According to r2SCAN meta-GGA, Ga2CuTi2 (P4/mbm, tetragonal) has a C_abs/V of a small sphere in water (400–700 nm) of 15 μm²/μm³ and a C_abs/V of a small sphere in water (700–1350 nm) of 4.6 μm²/μm³.

According to r2SCAN meta-GGA, Al3Ga2Ba5Ge (P-6m2, hexagonal) has a C_abs/V of a small sphere in water (400–700 nm) of 14 μm²/μm³ and a C_abs/V of a small sphere in water (700–1350 nm) of 4.4 μm²/μm³.

At the r2SCAN meta-GGA level, La2Pt9Al16 (Immm) shows a C_abs/V of a small sphere in water (400–700 nm) of 18 μm²/μm³ and a C_abs/V of a small sphere in water (700–1350 nm) of 5.8 μm²/μm³.

According to r2SCAN meta-GGA, CuNi6B2 (Immm, orthorhombic) has a C_abs/V of a small sphere in water (400–700 nm) of 17 μm²/μm³ and a C_abs/V of a small sphere in water (700–1350 nm) of 3.9 μm²/μm³.

At the r2SCAN meta-GGA level, Pd3Mg2Y3 (P6_3/mcm, hexagonal) shows a C_abs/V of a small sphere in water (400–700 nm) of 25 μm²/μm³ and a C_abs/V of a small sphere in water (700–1350 nm) of 5.0 μm²/μm³.

At the r2SCAN meta-GGA level, In7Au3La (R-3c, rhombohedral) shows a C_abs/V of a small sphere in water (400–700 nm) of 11 μm²/μm³ and a C_abs/V of a small sphere in water (700–1350 nm) of 2.8 μm²/μm³.

At the r2SCAN meta-GGA level, AgSeF6 (P312, trigonal) shows a C_abs/V of a small sphere in water (400–700 nm) of 3.7 μm²/μm³ and a C_abs/V of a small sphere in water (700–1350 nm) of 22 μm²/μm³.

At the r2SCAN meta-GGA level, Sn3Ca5 (I4/mcm, tetragonal) shows a C_abs/V of a small sphere in water (400–700 nm) of 17 μm²/μm³ and a C_abs/V of a small sphere in water (700–1350 nm) of 2.5 μm²/μm³.

At the r2SCAN meta-GGA level, Y6Ge2AsS3 (C2/m, monoclinic) shows a C_abs/V of a small sphere in water (400–700 nm) of 15 μm²/μm³ and a C_abs/V of a small sphere in water (700–1350 nm) of 7.0 μm²/μm³.

At the r2SCAN meta-GGA level, TaBaO3 (Pm-3m, cubic) shows a C_abs/V of a small sphere in water (400–700 nm) of 17 μm²/μm³ and a C_abs/V of a small sphere in water (700–1350 nm) of 49 μm²/μm³.

At the r2SCAN meta-GGA level, SrSc2In3 (P4/mmm) shows a C_abs/V of a small sphere in water (400–700 nm) of 18 μm²/μm³ and a C_abs/V of a small sphere in water (700–1350 nm) of 5.5 μm²/μm³.

At the r2SCAN meta-GGA level, CuTa4Ge (P4/mcc, tetragonal) shows a C_abs/V of a small sphere in water (400–700 nm) of 12 μm²/μm³ and a C_abs/V of a small sphere in water (700–1350 nm) of 4.7 μm²/μm³.

At the r2SCAN meta-GGA level, Ag3Mg2Sr (Cmcm, orthorhombic) shows a C_abs/V of a small sphere in water (400–700 nm) of 26 μm²/μm³ and a C_abs/V of a small sphere in water (700–1350 nm) of 2.9 μm²/μm³.

At the r2SCAN meta-GGA level, Cu2AsS4 (I-42m, tetragonal) shows a C_abs/V of a small sphere in water (400–700 nm) of 8.8 μm²/μm³ and a C_abs/V of a small sphere in water (700–1350 nm) of 11 μm²/μm³.

At the r2SCAN meta-GGA level, AuAgPt2 (C2/m, monoclinic) shows a C_abs/V of a small sphere in water (400–700 nm) of 20 μm²/μm³ and a C_abs/V of a small sphere in water (700–1350 nm) of 3.6 μm²/μm³.

At the r2SCAN meta-GGA level, ordered CuGa0.5Al0.5 (Pmmn, orthorhombic) shows a C_abs/V of a small sphere in water (400–700 nm) of 7.2 μm²/μm³ and a C_abs/V of a small sphere in water (700–1350 nm) of 3.1 μm²/μm³.